{"formula": "NiAlSi", "sg": "F-43m", "case": "(111) surface", "xc": "r2SCAN meta-GGA", "r2SCAN activation energy for H2 dissociation from the gas phase [eV]": 0.06, "transition-state energy E_TS for dissociative adsorption of H2 (r²SCAN) [eV]": 0.06, "r2SCAN energy of H2 fragments coadsorbed on neighboring sites [eV]": -0.97}
{"formula": "Ni9Zn2B8", "sg": "C2/m", "case": "(001) surface", "xc": "r2SCAN meta-GGA", "remark": "on (001), nearest to Zn", "r2SCAN activation energy for H2 dissociation from the gas phase [eV]": 0.94, "transition-state energy E_TS for dissociative adsorption of H2 (r²SCAN) [eV]": 0.94, "r2SCAN energy of H2 fragments coadsorbed on neighboring sites [eV]": 0.02}
{"formula": "GaAl2B3", "sg": "P-3m1", "case": "(0001) surface", "xc": "r2SCAN meta-GGA", "r2SCAN activation energy for H2 dissociation from the gas phase [eV]": 0.96, "transition-state energy E_TS for dissociative adsorption of H2 (r²SCAN) [eV]": 0.96}
{"formula": "PdYSi3", "sg": "I4mm, #107", "case": "(100)-oriented surface", "xc": "r2SCAN meta-GGA", "remark": "on (100), nearest to Si and Y", "r2SCAN activation energy for H2 dissociation from the gas phase [eV]": 0.79, "activation barrier E_a for H2(ads) dissociation calculated with the r2SCAN functional [eV]": 0.99, "transition-state energy E_TS for dissociative adsorption of H2 (r²SCAN) [eV]": 0.79, "r2SCAN energy of H2 fragments coadsorbed on neighboring sites [eV]": 0.73}
{"formula": "Ta4Si5As3", "sg": "P4mm, #99", "case": "(001)-oriented surface", "xc": "r2SCAN meta-GGA", "remark": "on the second side of (001), nearest to As and Ta", "r2SCAN activation energy for H2 dissociation from the gas phase [eV]": 1.03, "transition-state energy E_TS for dissociative adsorption of H2 (r²SCAN) [eV]": 1.03, "r2SCAN energy of H2 fragments coadsorbed on neighboring sites [eV]": 0.25}
{"formula": "Ru3ZnGaAl3", "sg": "P4mm", "case": "(001) surface", "xc": "r2SCAN meta-GGA", "remark": "on the Zn side of (001), nearest to Zn", "r2SCAN activation energy for H2 dissociation from the gas phase [eV]": 1.00, "transition-state energy E_TS for dissociative adsorption of H2 (r²SCAN) [eV]": 1.00, "r2SCAN energy of H2 fragments coadsorbed on neighboring sites [eV]": 0.20}
{"formula": "AlGaPt", "sg": "F-43m, #216", "case": "(111)-oriented surface", "xc": "r2SCAN meta-GGA", "r2SCAN activation energy for H2 dissociation from the gas phase [eV]": 0.55, "transition-state energy E_TS for dissociative adsorption of H2 (r²SCAN) [eV]": 0.55, "r2SCAN energy of H2 fragments coadsorbed on neighboring sites [eV]": -0.06}
{"formula": "Ni3ZnC", "sg": "Pm-3m", "case": "(100) surface", "xc": "r2SCAN meta-GGA", "remark": "on the NiZn side of (100), with the saddle 0.45 eV below the gas", "r2SCAN activation energy for H2 dissociation from the gas phase [eV]": 0.00}